First-principles data

[PET-MAD-S 1.6 (machine-learned potential)] Si4C3Ge (Pm, no. 6), +2% equibiaxial strain in (001), other strain components zero: E_strained − E_unstrained = 12.59 meV atom⁻¹, average in-plane stress (tensile positive) = 7.658 GPa
[MACE-MPA-0+D3(BJ) (machine-learned potential)] Mg3Cd2O5 (Immm), +1% biaxial strain in the (001) plane: E_strained − E_unstrained = 1.764 meV atom⁻¹, average in-plane stress (tensile positive) = 2.541 GPa
[MACE-MPA-0 (machine-learned potential)] NiPt3Si4 (Pm, no. 6), biaxial ε∥ = +2.4%, (001) plane: E_strained − E_unstrained = 11.75 meV atom⁻¹, average in-plane stress (tensile positive) = 5.205 GPa
[DFT-PBEsol] SnGe5N8 (Pm, no. 6), shear strain of +3.6% between the [001] and [010] directions: E_strained − E_unstrained = 3.124 meV atom⁻¹, shear stress τ = 2.120 GPa
[MACE-MPA-0 (machine-learned potential)] LaMnSi2 (Cmcm, no. 63), +2% equibiaxial strain in (010), other strain components zero: E_strained − E_unstrained = 8.953 meV atom⁻¹, average in-plane stress (tensile positive) = 3.569 GPa
[Stillinger-Weber (force field)] Cd2Zn3S4Se (R3m), -2.4% biaxial strain in the (0001) plane: E_strained − E_unstrained = 11.48 meV atom⁻¹, average in-plane stress (tensile positive) = -3.440 GPa
[DFT (LDA)] Ge5Si3 (P3m1, no. 156), +1.5% equibiaxial strain in (0001), other strain components zero: E_strained − E_unstrained = 6.133 meV atom⁻¹, average in-plane stress (tensile positive) = 3.006 GPa
[SevenNet-0+D3(BJ) (machine-learned potential)] MgCdSn2O6 (R3, no. 146), biaxial ε∥ = +1%, (0001) plane: E_strained − E_unstrained = 2.175 meV atom⁻¹, average in-plane stress (tensile positive) = 2.818 GPa
[PET-OMat-S (machine-learned potential)] Pt3Ni3GeSi2 (I-4m2, no. 119), biaxial ε∥ = +0.75%, (001) plane: E_strained − E_unstrained = 0.820 meV atom⁻¹, average in-plane stress (tensile positive) = 1.159 GPa
[non-SCC DFTB (tight binding)] willemite-II Si3N4, under uniaxial strain of +3% in the [001] direction: E_strained − E_unstrained = 7.662 meV atom⁻¹, uniaxial tensile stress (negative in compression) = 8.813 GPa
[SevenNet-l3i5 (machine-learned potential)] HfSnO4 (P2/c, no. 13), biaxial ε∥ = -1.2%, (010) plane: E_strained − E_unstrained = 2.202 meV atom⁻¹, average in-plane stress (tensile positive) = -2.078 GPa
[DFT-r2SCAN] Al2NP (P3m1, no. 156), biaxial ε∥ = -2%, (0001) plane: E_strained − E_unstrained = 10.19 meV atom⁻¹, average in-plane stress (tensile positive) = -5.551 GPa
[PBE+D3] ZnSnCSe (I212121), +0.75% uniaxial strain along [010]: E_strained − E_unstrained = 0.201 meV atom⁻¹, uniaxial tensile stress (negative in compression) = 0.511 GPa
[DFT-PBE] Co4GeSi3 (R3), +1% uniaxial strain along [1-100]: E_strained − E_unstrained = 0.870 meV atom⁻¹, uniaxial tensile stress (negative in compression) = 2.585 GPa
[DFT-PBEsol] In4Ga2Se5S, 2D sheet, ε_biax = +1.5% in plane: E_strained − E_unstrained = 3.216 meV atom⁻¹, mean in-plane 2D stress (positive = tensile) = 1.090 N/m
[MACE-MPA-0 (machine-learned potential)] SnGe2STe2 (Cm, no. 8), under uniaxial strain of +1% in the [010] direction: E_strained − E_unstrained = 0.299 meV atom⁻¹, uniaxial tensile stress (negative in compression) = 0.351 GPa
[DFT (LDA)] BaSrAu10 (P6/mmm, no. 191), under uniaxial strain of +1.6% in the [0001] direction (remark: doubtful: it includes the strain energy of another functional's geometry): E_strained − E_unstrained = 4.668 meV atom⁻¹
[GFN1-xTB (tight binding)] In2GaAlN4 (Pm, no. 6), shear strain of +3.6% between the [001] and [010] directions: E_strained − E_unstrained = 2.265 meV atom⁻¹, shear stress τ = 1.371 GPa
[EAM (force field)] ZrWMo (Imma, no. 74), biaxial ε∥ = -0.5%, (001) plane: E_strained − E_unstrained = 1.022 meV atom⁻¹, average in-plane stress (tensile positive) = -1.796 GPa
[SevenNet-0 (machine-learned potential)] alpha-Ti, -2.4% equibiaxial strain in (0001), other strain components zero: E_strained − E_unstrained = 13.28 meV atom⁻¹, average in-plane stress (tensile positive) = -5.207 GPa
[PET-OMat-S (machine-learned potential)] ThRu2Ge2 (I4/mmm), +1.6% uniaxial strain along [110], other dimensions held: E_strained − E_unstrained = 4.269 meV atom⁻¹, uniaxial tensile stress (negative in compression) = 4.455 GPa
[GFN1-xTB (tight binding)] InGa2AlAs4 (P-4m2, no. 115), under uniaxial strain of -2.4% in the [100] direction: E_strained − E_unstrained = 2.890 meV atom⁻¹, uniaxial tensile stress (negative in compression) = -1.671 GPa
[GFN1-xTB (tight binding)] Pb2SeTe (R-3m, no. 166), biaxial ε∥ = -1%, (0001) plane: E_strained − E_unstrained = 1.421 meV atom⁻¹, average in-plane stress (tensile positive) = -0.821 GPa
[PET-MAD-S 1.6 (machine-learned potential)] Na2Nb3S6 (R32, no. 155), under uniaxial strain of -1% in the [0001] direction: E_strained − E_unstrained = 0.590 meV atom⁻¹, uniaxial tensile stress (negative in compression) = -0.965 GPa